Calculated properties

Within EV93, BiSbOSe2 (space group Cmc21, no. 36) is found to have an electron band mass of 0.48 mₑ.
C18H16N2O4 (space group P-1, no. 2) (ε_biax = -3% in the (100) plane) was studied in r2SCAN meta-GGA (remark: doubtful), where its electron band mass equals 2.03 mₑ.
Mg3ZnO4 (space group Cmmm, no. 65) (lattice fixed to that of Mg3MnO4) was studied in r2SCAN meta-GGA, where its electron band mass equals 0.32 mₑ.
IFCl2 (space group P-1, no. 2) was studied in DFT-LDA, where its electron band mass equals 0.76 mₑ.